DFT results

r2SCAN meta-GGA run on MgPb2S2Se (space group I4/mmm), at 2 GPa (remark: without LO-TO splitting) finished: top zone-centre optical mode = 292 cm⁻¹
HISS+SOC run on LaZn3Ga (space group I4mm) finished: electronic density of states near the Fermi level (within about 0.2 eV) = 0.317 states/eV per atom
MACE-MPA-0 (machine-learned potential) run on Au5Ag (space group P4/mmm) finished: enthalpy of formation = -0.02 eV per atom
r2SCAN meta-GGA run on MgInAlTe4 (space group I-4) finished: electron effective mass m* = 0.38 m₀
rVV10 run on Ag2ZrCl6 (space group R-3), under biaxial strain of -1% in the (0001) plane finished: ΔE vs. the undeformed cell = 0.606 meV/atom, direction-averaged in-plane stress σ_ip (positive for tension) = -0.398 GPa
DFT (PBEsol) run on Pb4SSe2Te (space group R3m), at 4 GPa finished: V/N = 27.0 Å³ per atom
r2SCAN meta-GGA run on ZrAg2 (space group I4/mmm), on the lattice of YAg2 finished: average nearest-neighbor distance ⟨d_NN⟩ = 3.015 angstrom, mean Zr-site bond distance (CN = 10) = 3.059 angstrom
HSE06 hybrid DFT run on Zr4FeNi (space group P4/mmm) finished: net magnetic moment μ = 0.51 Bohr magnetons per atom
WC run on Ti2Se (space group P6_3/mmc), under biaxial strain of -2.4% in the (0001) plane finished: electronic density of states near the Fermi level (within about 0.2 eV) = 0.570 states/eV per atom
HSE06 hybrid DFT run on SrCaPt2Ga (space group Imm2) (remark: without LO-TO splitting) finished: top zone-centre optical mode = 212 cm⁻¹
rSCAN run on CsSnH (space group P2_1/m) (remark: doubtful: it includes the strain energy of another functional's geometry) finished: enthalpy of formation = -0.27 eV per atom
DFT-LDA run on L21 MnCu2Al finished: electronic density of states near the Fermi level (within about 0.2 eV) = 0.380 states/eV per atom, average Fermi velocity = 6.636 10⁵ m/s, spin polarization near the Fermi level = -8.25 %, maximum site-projected spin moment = 3.123 μ_B; vs observed: ordered moment = 4 μB (Heusler, for Mn)